## θ-Al2O3 (C2/m), Si on Al's site, charge 0, spin 1/2, on the Al site with 4 O at a mean 1.77 Å, about C1 symmetry, nucleus: O with 1 Si at 1.75 Å and 3 Al at 1.99 to 2.07 Å, 1.75 Å from the atom with the most spin
PBEsol on HSE06 geometries results
remark: this charge is never the stable one
isotropic ¹⁷O hyperfine coupling a: -117 MHz
axial ¹⁷O hyperfine coupling b (A∥ = a + 2b): -8.62 MHz
quadrupole coupling eQVzz/h of ¹⁷O: -2.91 MHz
net spin on the atom (in its Voronoi cell): 0.073 electrons

## magnesium monoxide, Na-B pair (NaMg–BMg), charge -1, spin 1/2, about Cs symmetry, nucleus: O with 1 B at 1.57 Å and 5 Mg at 2.08 to 2.32 Å, 1.57 Å from the atom with the most spin
DD-PBE0 on HSE06 geometries results
isotropic ¹⁷O hyperfine coupling a: -64.6 MHz
axial ¹⁷O hyperfine coupling b (A∥ = a + 2b): -5.87 MHz
quadrupole coupling eQVzz/h of ¹⁷O: -4.21 MHz
net spin on the atom (in its Voronoi cell): 0.043 electrons

## monoclinic zirconium(IV) oxide (P21/c), Mg-Cl pair (MgZr–ClO), charge 0, spin 1/2, on the O site with 3 Zr at a mean 2.09 Å, about C1 symmetry, nucleus: O with 3 Zr at 2.06 to 2.17 Å, 2.56 Å from the atom with the most spin
PBEsol on HSE06 geometries results
remark: this charge is never the stable one
isotropic ¹⁷O hyperfine coupling a: -10.4 MHz
axial ¹⁷O hyperfine coupling b (A∥ = a + 2b): -19.0 MHz
net spin on the atom (in its Voronoi cell): 0.121 electrons

## monoclinic hafnium(IV) oxide (P21/c), Zr-Ta pair (ZrHf–TaHf), charge 0, spin 1/2, about C1 symmetry, nucleus: O with 1 Ta at 2.15 Å, 1 Zr at 2.18 Å and 2 Hf at 2.21 to 2.27 Å, 2.15 Å from the atom with the most spin
r²SCAN on HSE06 geometries results
remark: in a test radical the isotropic part was over 25% off the all-electron value
isotropic ¹⁷O hyperfine coupling a: -2.62 MHz
axial ¹⁷O hyperfine coupling b (A∥ = a + 2b): -4.49 MHz

## ordered Hf0.5Zr0.5O2 (Pc), Si-Mg pair (SiHf–MgHf), polar orthorhombic phase, Hf and Zr in alternate (001) planes, charge -1, spin 1/2, about C1 symmetry, nucleus: O with 1 Si at 1.60 Å and 1 Zr at 2.20 Å, 2.72 Å from the atom with the most spin
HSE06 results
remark: this charge is never the stable one
isotropic ¹⁷O hyperfine coupling a: -9.23 MHz
axial ¹⁷O hyperfine coupling b (A∥ = a + 2b): -7.00 MHz
quadrupole coupling eQVzz/h of ¹⁷O: -4.32 MHz
field-gradient asymmetry η: 0.21
net spin on the atom (in its Voronoi cell): 0.038 electrons
net s spin on the atom (in its PAW sphere): 0.001 electrons

## quartz (silicon(IV) oxide) (P3221), Os atom occupying a Si lattice site (OsSi), charge +2, spin 1, about C2 symmetry, nucleus: O with 1 Si at 1.74 Å and 1 Os at 1.78 Å, 1.78 Å from the atom with the most spin, mean of 2 alike
DD-PBE0 on HSE06 geometries results
remark: the ground state is unsure
isotropic ¹⁷O hyperfine coupling a: -15.7 MHz
axial ¹⁷O hyperfine coupling b (A∥ = a + 2b): 11.7 MHz
quadrupole coupling eQVzz/h of ¹⁷O: -6.92 MHz
net spin on the atom (in its Voronoi cell): 0.223 electrons

## beta-gallium sesquioxide, Li-Fe pair (Li_i–Fe_Ga), charge +1, spin 5/2, on the Ga site with 6 O at a mean 2.00 Å, about C1 symmetry, nucleus: O with 2 Ga at 1.83 to 1.96 Å and 1 Fe at 1.94 Å, 1.94 Å from the atom with the most spin
r²SCAN on HSE06 geometries results
remark: in a test radical the isotropic part was over 25% off the all-electron value
isotropic ¹⁷O hyperfine coupling a: -16.1 MHz
axial ¹⁷O hyperfine coupling b (A∥ = a + 2b): -2.56 MHz

## hafnium(IV) silicate (I41/amd), vacancy-P pair (VSi–PSi), charge 0, spin 1/2, about C1 symmetry, nucleus: O with 1 O at 1.31 Å, part of the defect and with the most spin
HSE06 results
isotropic ¹⁷O hyperfine coupling a: -59.7 MHz
axial ¹⁷O hyperfine coupling b (A∥ = a + 2b): -117 MHz
quadrupole coupling eQVzz/h of ¹⁷O: 19.1 MHz
field-gradient asymmetry η: 0.55
net spin on the atom (in its Voronoi cell): 0.676 electrons
net s spin on the atom (in its PAW sphere): 0.012 electrons

## alpha-quartz germanium(IV) oxide, Y atom occupying a Ge lattice site (YGe), charge +1, spin 1, about C1 symmetry, nucleus: O with 1 Ge at 1.81 Å and 1 Y at 2.44 Å, 2.91 Å from the atom with the most spin
HSE06 results
remark: a lower, rearranged state exists; the ground state is unsure
isotropic ¹⁷O hyperfine coupling a: -23.4 MHz
axial ¹⁷O hyperfine coupling b (A∥ = a + 2b): -67.6 MHz
quadrupole coupling eQVzz/h of ¹⁷O: -14.1 MHz
field-gradient asymmetry η: 0.75
net spin on the atom (in its Voronoi cell): 0.919 electrons
net s spin on the atom (in its PAW sphere): 0.013 electrons

## rutile tin(IV) oxide (P42/mnm), Y atom occupying a Sn lattice site (YSn), charge 0, spin 1/2, about Cs symmetry, nucleus: O with 3 Sn at 2.06 to 2.10 Å, 2.84 Å from the atom with the most spin, mean of 2 alike
DD-PBE0 on HSE06 geometries results
isotropic ¹⁷O hyperfine coupling a: -2.44 MHz
axial ¹⁷O hyperfine coupling b (A∥ = a + 2b): -4.76 MHz
quadrupole coupling eQVzz/h of ¹⁷O: 6.38 MHz
net spin on the atom (in its Voronoi cell): 0.024 electrons

## cubic Y2O3 (Ia-3), F on O's site next to F on O's site, charge +1, spin 1/2, about C1 symmetry, nucleus: O with 4 Y at 2.22 to 2.33 Å, 4.23 Å from the atom with the most spin
HSE06 results
remark: this charge is never the stable one
isotropic ¹⁷O hyperfine coupling a: -11.8 MHz
axial ¹⁷O hyperfine coupling b (A∥ = a + 2b): -2.15 MHz
quadrupole coupling eQVzz/h of ¹⁷O: -0.66 MHz
field-gradient asymmetry η: 0.70
net spin on the atom (in its Voronoi cell): 0.043 electrons
net s spin on the atom (in its PAW sphere): 0.001 electrons